Simulation summary

DFT (r2SCAN) predicts that KTaW2O9 [Cm] has a total magnetic moment per atom of 0.0 μ_B/atom.